DFT results

formula	case	theory	remark	result
wurtzite aluminum nitride	platinum at the aluminum position, total spin moment of 3 μB in the 0 charge state and 2 μB in the -1 charge state	HSE06	such energies were too low in their lab check	vertical emission energy for radiative capture of an electron by the defect in charge state 0 2.16 eV; vertical optical transition energy for electron ionization at q = -1 3.38 eV; E_em for hole capture at q = -1 (vertical, if radiative) 2.21 eV; vertical valence-band-to-defect transition energy, initial charge 0 3.44 eV
alpha-aluminum oxide	oxygen-site vacancy next to fluorine at the oxygen position, N↑ − N↓ equivalent to 0 μB at q = +3 and 1 μB at q = +2, higher-lying local minimum at q = +3	DD-r2SCAN	the pair isn't bound at some charges; such values missed their lab check	vertical emission energy for radiative capture of an electron by the defect in charge state +3 4.40 eV; vertical optical transition energy for electron ionization at q = +2 7.70 eV; E_em for hole capture at q = +2 (vertical, if radiative) 2.45 eV; vertical valence-band-to-defect transition energy, initial charge +3 5.75 eV